| Crystal | Case | Functional | Remark | Shortest In-Se distance (In with 6 neighbors) [Å] | Longest In-Se distance (In with 6 neighbors) [Å] |
|---|---|---|---|---|---|
| α-In<sub>2</sub>Se<sub>3</sub> monolayer | at +2% biaxial strain, uniform polarization reversal at fixed lattice, at the transition state | r²SCAN+rVV10 | not checked against measurements | 2.65 | 3.44 |